Q: What does MACE-MPA-0 (machine-learned potential) give for hexagonal ZrSiC$_2$ (P6$_3$mc)?
A: The VRH shear modulus G is 34.42 GPa, the Hill Young's modulus E$_H$ is 95.77 GPa, the C$_{11}$ is 202.8 GPa, the C$_{12}$ is 119.8 GPa, the C$_{13}$ is 113.5 GPa and the C$_{33}$ is 221.1 GPa.

Task: estimate the PBE result for tetragonal Mg$_2$CrIr$_5$C$_2$ (P4/mbm).
Answer: unit cell dimension a 9.513 Å and unit-cell edge length c 2.897 Å

Q: What does r²SCAN give for Pb4Zr2Sb2O13 (Imm2)?
A: The maximum first-shell bond length around zirconium is 2.113 Å.

Task: estimate the PET-OMat-S (machine-learned potential) result for hexagonal YSeH (P$\bar{6}$m2) (+0.5% biaxial strain in the (0001) plane).
Answer: atomic volume 16.9 A^3/atom

Task: estimate the PBE+U result for ErGdFe4 (P-3m1) (remark: 4f levels left out).
Answer: calculated k-mesh bandgap (can be wider than the actual bandgap, values under 0.1 eV given as 0) 0.00 eV

Q: What does PBEsol give for trigonal ordered CdS$_{0.5}$Se$_{0.25}$Te$_{0.25}$ (P3m1)?
A: The atomic volume is 27.9 A^3/atom.

Task: estimate the PBE+U result for a sheet of MnBi2Te4 (-0.8% biaxial strain in its plane).
Answer: max. atomic spin moment m$_s$ 4.492 μB

Task: estimate the PBE result for orthorhombic PbSrTi$_2$O$_6$ (Amm2) (remark: doubtful).
Answer: directional harmonic mean hole mass ⟨1/m$_h$*⟩⁻¹ 0.946 m_e

Task: estimate the LDA result for trigonal ordered Mg$_{0.5}$Zn$_{0.5}$O (P3m1) (+1% biaxial strain in the (0001) plane).
Answer: energy relative to the unstrained structure 1.330 meV atom⁻¹ and average in-plane stress (tensile positive) 1.933 GPa

Q: What does PBEsol give for monoclinic ordered HgS$_{0.6}$Se$_{0.4}$ (Cm)?
A: The formation enthalpy is -0.20 eV atom⁻¹.

Q: What does PET-OMat-S (machine-learned potential) give for orthorhombic SmLaRh$_2$Cu$_2$ (Imm2)?
A: The frequency of the lowest Γ-point optical mode (negative values denote imaginary frequencies) is 74.48 cm-1.

Q: What does PET-MAD-S 1.6 (machine-learned potential) give for Zn2HgSTe2 (P3m1)?
A: The formation enthalpy is -0.46 eV atom⁻¹.